chalcopyrite CdGeAs2, (1 1 0) face, thickness t = 6.3 Å
functional: r2SCAN
⟨dNN⟩: 2.454 Å
film thickness measured between the outermost atomic centers: 5.060 Å
shortest interatomic distance d_min: 2.325 Å